Q: What does r²SCAN give for Zr3PdNi3P4 (Pm)?
A: The average bond length from Zr to its 11 closest atoms is 2.797 Å.

Task: estimate the r²SCAN result for ZrTi3Fe2As3 (Amm2).
Answer: average bond length from Zr to its 11 closest atoms 2.861 Å